Computed values

rVV10 predicts that Cr substituting for Mo in WMoS2Te2 [P-6m2] (under -1.6% of biaxial strain in the (0001) plane (on the ordered crystal's own axes), 1 in 4) has a lattice parameter along the a axis of 3.344 angstrom, a lattice parameter c of 13.37 angstrom, an average distance from the impurity site to the 6 nearest atoms of 2.396 angstrom and a relative change in mean atomic volume of -0.527 %.

As measured, unstrained MoS2 (3R, R3m) has a = 3.17, c = 18.38 Å. rev-vdW-DF2 gives 3R-MoS2 [R3m] (under -1% of biaxial strain in the (0001) plane) a lattice parameter along the a axis of 3.120 angstrom and a lattice parameter c of 18.56 angstrom.

DFT-PBEsol predicts that Se substituting for N in a sheet of BN (1 in 16) has a lattice parameter along the a axis of 2.506 angstrom, a vertical distance between the top and bottom atoms of 1.802 angstrom, an average distance from the impurity site to the 3 nearest atoms of 2.050 angstrom and a ΔA_atom/A_atom of 0.117 %.

DFT-PBE gives Al1 As1 Ga2 P2 [P3m1] a lattice parameter along the a axis of 3.949 angstrom and a lattice parameter c of 9.668 angstrom.